Calculated properties

Within r²SCAN+rVV10, monoclinic S5Sr6 (space group C2/m, monoclinic) is found to have a nearest-neighbour Sr–S distance of 3.00 Å.

rhombohedral AgSrZn2 (space group R3m, rhombohedral) was studied in r²SCAN, where its reflectance dip wavelength equals 390 nm and its reflectance R(λ_dip) equals 25 %.